- hydroxylated (001) surface of anatase TiO2, bearing 4.7 terminal OH groups per square nanometre, reaction OH* + HCOOH → O2CH* + H2O (surface group's replacement), surface cell area 1.28 nm²: r²SCAN+rVV10 (remark: the saddle covers only a later part of the step) Bader charge of the reacting Ti atom at the transition state 2.31 e, Bader charge of the reacting H atom at the transition state 0.65 e
- TiN(111) surface with every next-layer N site occupied by NH, reaction N-TiF3* + NH3 → N-TiF2(NH2)* + HF (co-reactant's ligand exchange; following N-H* + TiF4 → N-TiF3* + HF; the grafted Ti is bonded to one N of the surface), surface cell area 0.93 nm²: r²SCAN+rVV10 Bader charge of the reacting Ti atom at the transition state 2.22 e, Bader charge of the reacting F atom at the transition state -0.80 e, Bader charge of the reacting N atom at the transition state -1.28 e, Bader charge of the reacting H atom at the transition state 0.58 e